Computed values

| Formula | System | Theory | Remark | Coadsorption energy of the two molecules prior to reaction (negative when bound) [eV] | E_rxn (separated products vs. separated reactants) [eV] | Reaction energy for the lowest-energy site found, between separated reactants and separated products [eV] | Energy of the adsorbed products relative to the separated reactants, before desorption [eV] | Product desorption energy [eV] |
|---|---|---|---|---|---|---|---|---|
| α-cristobalite SiO2(101) with 4.9 single silanols per nm² | reaction O-H* + SiMe3Cl + pyridine → O-SiMe3* + pyridine·HCl (first ligand exchange), 1.63 nm² cell | rev-vdW-DF2//r2SCAN+rVV10 | not checked against measurements | -1.34 | -0.69 | -0.79 | -1.53 | 0.84 |